compound; case; functional; remark; result
reaction Ru(dmpd)2* → Ru(CH3C(CH2)CHC(CH2)CH2)(dmpd)* + H* on Ru(10-15) precovered with 5.9 O per nm²; 1.69 nm² cell, dmpd: 2,4-dimethylpentadienyl; harmonic transition-state theory on RPBE//rev-vdW-DF2; "the layer rearranges into a higher form than its reference, and a lower one may exist; the search may have missed a lower arrangement of the layer; may be too fast, as any rise to the separated fragments isn't counted"; common logarithm of the reaction probability per surface collision from the gas phase at 300 °C, layer blocking not included -18.5
*MoF5 → *MoF4 + *F on C2H5*-precovered Mo(110), 3.6 C2H5* nm⁻²; in-plane cell area 1.12 nm²; harmonic transition-state theory on rev-vdW-DF2; "this method missed its lab check on clean surfaces' barriers; may be too fast, as any rise to the separated fragments isn't counted"; common logarithm of the reaction probability per surface collision from the gas phase at 300 °C, layer blocking not included 0.0
the reaction RhCl(PF3)2* → RhCl(PF3)* + PF3* on Rh(211) precovered with 11.2 B per nm²; 1.78 nm² cell; harmonic transition-state theory on optB88-vdW//rev-vdW-DF2; "the same calculation in rev-vdW-DF2 missed its lab check on clean surfaces' barriers; the surface itself rearranges; may be too fast, as any rise to the separated fragments isn't counted"; reactive sticking coefficient at 300 °C (log10) 0.0
reaction AlH3(N(CH3)3)* → AlH2(N(CH3)3)* + H* on Ir(111) precovered with 3.1 acac per nm²; 1.61 nm² cell, acac: acetylacetonate; harmonic transition-state theory on optB88-vdW//rev-vdW-DF2; "the same calculation in rev-vdW-DF2 missed its lab check on clean surfaces' barriers; the layer has a lower arrangement that the search missed; the layer rearranges into a higher form than its reference, and a lower one may exist; the search may have missed a lower arrangement of the layer; any barrier to entering the layer is left out; may be too fast, as any rise to the separated fragments isn't counted"; common logarithm of the reaction probability per surface collision from the gas phase at 300 °C, layer blocking not included 0.0
the reaction RuF5* → RuF4* + F* on Ru/Si-terminated CsCl-type RuSi(110) precovered with 10.3 F per nm²; 0.97 nm² cell; harmonic transition-state theory on RPBE//rev-vdW-DF2; "the layer has a lower arrangement that the search missed; the surface itself rearranges; counts from the reactant's rearranged layer; the top may be too high, as its layer is in a higher form than the reactant's; the search may have missed a lower arrangement of the layer; may include a further rebuilding of the surface; the layer is metastable; any barrier to entering the layer is left out; no saddle was found on the path; may be too fast, as any rise to the separated fragments isn't counted"; common logarithm of the reaction probability per surface collision from the gas phase at 300 °C, layer blocking not included 0.0
reaction SiH3CH3* → CH3* + SiH3* on Si-terminated tetragonal WSi2(112) precovered with 16.9 F per nm²; in-plane cell area 1.24 nm²; harmonic transition-state theory on optB88-vdW//rev-vdW-DF2; "the same calculation in rev-vdW-DF2 missed its lab check on clean surfaces' barriers; the layer has a lower arrangement that the search missed; the barrier may be too high, as the path starts above the reactants' lowest state; the surface itself rearranges; counts from the reactant's rearranged layer; the top may be too high, as its layer is in a higher form than the reactant's; may include a further rebuilding of the surface; only an estimate, as no saddle converged"; common logarithm of the reaction probability per surface collision from the gas phase at 300 °C, layer blocking not included -51.3